With LDA, we obtain for vacancy-compensated Sc-doped Pca2₁ HfO2, Sc on 12.5% of cation sites and vacancies on 3.12% of O sites (biaxially strained (+2%) (111) film, single Hf28Sc4O62 SQS, coherent polarization reversal through the tetragonal structure) (remark: not checked against measurements; the tetragonal structure is distorted) a ferroelectric switching barrier of 36.3 meV per formula unit, a ΔE(reversed − initial), same dopant site occupancy of 17.5 meV per formula unit and a spontaneous polarization P_s (half the switched charge along c) of 44.6 μC cm⁻².
With harmonic transition-state theory on RPBE//rev-vdW-DF2, we obtain for the reaction Mo((CH3)3CN)2(N(CH3)2)2* → Mo((CH3)3CN)2(CH3NCH2)(N(CH3)2)* + H* on Mo(321) precovered with 7.8 H per nm² (1.67 nm² cell) (remark: may be too fast, as any rise to the separated fragments isn't counted; the reactant is unbound in this method, so this means little) a log10 of the forward rate constant in s⁻¹ at 200 °C of 5.7, a log10 of the forward rate constant in s⁻¹ at 300 °C of 7.1 and a log10 of the forward rate constant in s⁻¹ at 400 °C of 8.0.
Calculations on an O vacancy with added N near the interface of amorphous SiO2 on amorphous InGaZnO4 (6.3 Å into the amorphous InGaZnO4 from interface 2) with HISS (remark: one site in one model; shallow levels aren't counted; includes a wider rearrangement of the stack; a more oxidized form may be more stable; its depth differs with its charge) yield a stable charge state at the VBM of amorphous InGaZnO4 of 5 e and a stable charge state with the Fermi level at the conduction band minimum of a-InGaZnO4 of -1 e.
Calculations on an Al atom (bonded to 3 O at 1.79 to 2.00 Å and 1 N at 1.89 Å; 2.2 Å from the defect's centre; 1.1 Å into the amorphous Al2O3 from the interface at the N face (000-1) of Al0.25Ga0.75N) at an O vacancy (charge +2; 1.7 Å into the amorphous Al2O3 from the interface at the N face (000-1) of Al0.25Ga0.75N) in a stack of Al2O3/Al0.25Ga0.75N(0001) stack with HSE06 (remark: one small model of the interface; the glass has partly ordered; includes a wider rearrangement of the stack) yield an Al IAO charge (ground state) of 1.29 e.
With ωB97X-D3(BJ), we obtain for the abstraction saddle point of the gas-phase reaction Ga(C2H5)3 + CF3 → Ga(CH3CH)(C2H5)2 + CHF3 (doublet pathway) an absolute value of the imaginary frequency of 1343 cm⁻¹, a net charge of the first reactant fragment from Hirshfeld population analysis of 0.03 e and an integrated spin density on the atoms of reactant 1 of 0.46.
Calculations on a molybdenum atom occupying a titanium lattice site in rutile TiO2 (spin state with total moment 2 μB for defect charge 0 and 3 μB for defect charge -1, metastable form of the defect at charge 0) with DD-r2SCAN + one-dimensional multiphonon theory with HSE06 coupling (remark: the carrier changes its orbital on the way; depends on the cell's size; from an extrapolated curve; other routes probably dominate; such values missed their lab check badly, and real capture can be far faster) yield a σ_n (direct multiphonon, 300 K, q = 0) of 1.3e-17 cm².
With r2SCAN on r2SCAN+rVV10 geometries, we obtain for the reaction Si-O + NH3 → Si-NH2 + H-O of one molecule with one Si-O bond in reduced-density amorphous SiO2 (one representative site, d(Si–O) = 1.63 Å, ∠Si–O–Si = 136°, attacked Si bound to 4 O, leaving O to 2 Si) (remark: barely checked against measurements; the glass is a bond-switching model; probably about 0.2 eV too low, to judge by coupled cluster on molecules) a saddle-point energy (isolated molecule + pristine glass taken as zero) of 1.82 eV and an activation energy E_a from the lowest-energy pre-reaction state at the bond of 1.65 eV.
Calculations on an intermediate of the gas-phase ligand exchange Co(acac)2 + SiCl4 → Co(acac)Cl + SiCl3OC(CH3)(CHC(CH3)(O)) (quartet, with both the old and the new bonds; acac: acetylacetonate) with PW6B95-D3(BJ)//ωB97X-D3(BJ) (remark: not checked against measurements) yield a relative enthalpy at 298 K (vs. separated reactants) of 1.6 kJ/mol.